Computed values

We ran harmonic transition-state theory on r²SCAN+rVV10//rev-vdW-DF2 on CNH2* dissociation into NH2* and C* on Mo(110) (remark: the same calculation in rev-vdW-DF2 missed its lab check on barriers) and found that its log₁₀ of the forward rate constant kf (s⁻¹) at 200 °C is 2.4, its log₁₀ of the forward rate constant kf (s⁻¹) at 300 °C is 4.3, its log₁₀ of the forward rate constant kf (s⁻¹) at 400 °C is 5.7 and its common logarithm of the rate constant of the back reaction in s⁻¹ per site, at 300 °C and unit coverages is -4.1.
When the decomposition of surface-bound CH3CNHC to surface-bound CH3CNC and hydrogen adatom on Rh(111) is calculated with harmonic transition-state theory on RPBE//rev-vdW-DF2, the log₁₀ of the forward rate constant kf (s⁻¹) at 200 °C is -1.6, the log₁₀ of the forward rate constant kf (s⁻¹) at 300 °C is 0.9, the log₁₀ of the forward rate constant kf (s⁻¹) at 400 °C is 2.7 and the common logarithm of the rate constant of the back reaction in s⁻¹ per site, at 300 °C and unit coverages is 0.1.
We ran harmonic transition-state theory on RPBE//rev-vdW-DF2 on the reaction CH2C(CH)C(CH2)O* + O* → CH2C(C)C(CH2)O* + OH* on the Ru(10-11) surface and found that its log10 of the forward rate coefficient in s⁻¹ per surface site at 200 °C, for unit coverages of the reactants is -1.1, its log10 of the forward rate coefficient in s⁻¹ per surface site at 300 °C, for unit coverages of the reactants is 1.4, its log10 of the forward rate coefficient in s⁻¹ per surface site at 400 °C, for unit coverages of the reactants is 3.1 and its common logarithm of the rate constant of the back reaction in s⁻¹ per site, at 300 °C and unit coverages is 3.1.
When the reaction CH2N* → HCN* + H* on Al/Rh-terminated RhAl(110) is calculated with harmonic transition-state theory on rev-vdW-DF2 (remark: this method missed its lab check on barriers), the log₁₀ of the forward rate constant kf (s⁻¹) at 200 °C is 3.0, the log₁₀ of the forward rate constant kf (s⁻¹) at 300 °C is 4.8, the log₁₀ of the forward rate constant kf (s⁻¹) at 400 °C is 6.1 and the common logarithm of the rate constant of the back reaction in s⁻¹ per site, at 300 °C and unit coverages is 5.0.
We ran harmonic transition-state theory on r²SCAN+rVV10//rev-vdW-DF2 on the reaction CH2CCHCHCHCHCHCH* → CHCHCHCHCHCHCCH* + H* on Al-terminated θ-CuAl2(001) (remark: the same calculation in rev-vdW-DF2 missed its lab check on barriers) and found that its log₁₀ of the forward rate constant kf (s⁻¹) at 200 °C is -4.5, its log₁₀ of the forward rate constant kf (s⁻¹) at 300 °C is -1.4, its log₁₀ of the forward rate constant kf (s⁻¹) at 400 °C is 0.8 and its common logarithm of the rate constant of the back reaction in s⁻¹ per site, at 300 °C and unit coverages is 2.8.
We ran harmonic transition-state theory on RPBE//rev-vdW-DF2 on the reaction iPr-dad* → 2 CH3CH(CH3)NCH* on Ni/Si-terminated NiSi(111) (iPr-dad: 1,4-diisopropyl-1,4-diazabutadiene) (remark: the surface itself rearranges; the barrier may be too low, as DFT didn't follow the whole path) and found that its log₁₀ of the forward rate constant kf (s⁻¹) at 200 °C is 8.6, its log₁₀ of the forward rate constant kf (s⁻¹) at 300 °C is 9.5 and its log₁₀ of the forward rate constant kf (s⁻¹) at 400 °C is 10.2.
We ran harmonic transition-state theory on RPBE//rev-vdW-DF2 on the reaction AlH(Me-amd)* → Al(Me-amd)* + H* on Al-terminated RuAl(100) (Me-amd: N,N'-dimethylacetamidinate) and found that its log₁₀ of the forward rate constant kf (s⁻¹) at 200 °C is 4.1, its log₁₀ of the forward rate constant kf (s⁻¹) at 300 °C is 5.7, its log₁₀ of the forward rate constant kf (s⁻¹) at 400 °C is 6.9 and its common logarithm of the rate constant of the back reaction in s⁻¹ per site, at 300 °C and unit coverages is 10.5.
When SiCl2I(ads) → SiCl2(ads) + I(ads) on tetragonal MoSi2(110) (Mo/Si termination) is calculated with harmonic transition-state theory on rev-vdW-DF2 (remark: this method missed its lab check on barriers), the log₁₀ of the forward rate constant kf (s⁻¹) at 200 °C is 11.8, the log₁₀ of the forward rate constant kf (s⁻¹) at 300 °C is 11.9, the log₁₀ of the forward rate constant kf (s⁻¹) at 400 °C is 12.1 and the common logarithm of the rate constant of the back reaction in s⁻¹ per site, at 300 °C and unit coverages is 12.7.
We ran harmonic transition-state theory on optB88-vdW//rev-vdW-DF2 on the reaction Al(C2H5)3Cl* + TiCl3* → Al(C2H5)2Cl* + Ti(C2H5)Cl3* on the Al-terminated Al3Ti(110) surface (remark: the same calculation in rev-vdW-DF2 missed its lab check on barriers) and found that its log10 of the forward rate coefficient in s⁻¹ per surface site at 200 °C, for unit coverages of the reactants is 8.0, its log10 of the forward rate coefficient in s⁻¹ per surface site at 300 °C, for unit coverages of the reactants is 8.6, its log10 of the forward rate coefficient in s⁻¹ per surface site at 400 °C, for unit coverages of the reactants is 9.1 and its common logarithm of the rate constant of the back reaction in s⁻¹ per site, at 300 °C and unit coverages is 5.2.
We ran harmonic transition-state theory on r²SCAN+rVV10//rev-vdW-DF2 on the reaction IrF6* + H* → IrF5* + HF* on the Ir(211) surface (remark: the same calculation in rev-vdW-DF2 missed its lab check on barriers; only an estimate, as no saddle converged) and found that its log10 of the forward rate coefficient in s⁻¹ per surface site at 200 °C, for unit coverages of the reactants is 2.8, its log10 of the forward rate coefficient in s⁻¹ per surface site at 300 °C, for unit coverages of the reactants is 4.8, its log10 of the forward rate coefficient in s⁻¹ per surface site at 400 °C, for unit coverages of the reactants is 6.3 and its common logarithm of the rate constant of the back reaction in s⁻¹ per site, at 300 °C and unit coverages is -3.1.
We ran harmonic transition-state theory on optB88-vdW//rev-vdW-DF2 on the reaction Mo(CH3NCH2)(N(CH3)2)3* → Mo(N(CH3)2)3* + CH3NCH2* on Mo/N-terminated β-Mo2N(001) (remark: the same calculation in rev-vdW-DF2 missed its lab check on barriers) and found that its log₁₀ of the forward rate constant kf (s⁻¹) at 200 °C is 7.8, its log₁₀ of the forward rate constant kf (s⁻¹) at 300 °C is 8.7, its log₁₀ of the forward rate constant kf (s⁻¹) at 400 °C is 9.3 and its common logarithm of the rate constant of the back reaction in s⁻¹ per site, at 300 °C and unit coverages is -5.9.
We ran harmonic transition-state theory on RPBE//rev-vdW-DF2 on the reaction of adsorbed Ta(NH)F3 with adsorbed H to form adsorbed Ta(NH)F2 and HF on the N-terminated (10-11) surface of ε-TaN (remark: only an estimate, as no saddle converged; a reactant or product has no intact minimum) and found that its log10 of the forward rate coefficient in s⁻¹ per surface site at 200 °C, for unit coverages of the reactants is -17.9, its log10 of the forward rate coefficient in s⁻¹ per surface site at 300 °C, for unit coverages of the reactants is -12.3 and its log10 of the forward rate coefficient in s⁻¹ per surface site at 400 °C, for unit coverages of the reactants is -8.4.
We ran harmonic transition-state theory on RPBE//rev-vdW-DF2 on the reaction CHNH* → CNH* + H* on Si-terminated ZrSi2(021) (axes c < a < b) and found that its log₁₀ of the forward rate constant kf (s⁻¹) at 200 °C is 1.6, its log₁₀ of the forward rate constant kf (s⁻¹) at 300 °C is 3.5, its log₁₀ of the forward rate constant kf (s⁻¹) at 400 °C is 4.9 and its common logarithm of the rate constant of the back reaction in s⁻¹ per site, at 300 °C and unit coverages is 7.4.
When CH3C(CH2)CH2* → CH3C(CH)CH2* + H* on the Si-terminated Mo3Si(110) surface is calculated with harmonic transition-state theory on rev-vdW-DF2 (remark: this method missed its lab check on barriers), the log₁₀ of the forward rate constant kf (s⁻¹) at 200 °C is 4.4, the log₁₀ of the forward rate constant kf (s⁻¹) at 300 °C is 5.7, the log₁₀ of the forward rate constant kf (s⁻¹) at 400 °C is 6.6 and the common logarithm of the rate constant of the back reaction in s⁻¹ per site, at 300 °C and unit coverages is 7.2.
When loss of one I atom from adsorbed CH3I to the surface, forming CH3* and I*, on Si-terminated TiSi2 (C54) (111) is calculated with harmonic transition-state theory on RPBE//rev-vdW-DF2, the log₁₀ of the forward rate constant kf (s⁻¹) at 200 °C is 5.3, the log₁₀ of the forward rate constant kf (s⁻¹) at 300 °C is 6.6, the log₁₀ of the forward rate constant kf (s⁻¹) at 400 °C is 7.5, the common logarithm of the rate constant of the back reaction in s⁻¹ per site, at 300 °C and unit coverages is -2.6 and the log10 of the probability of reaction per surface impingement from the gas at 300 °C is -9.8.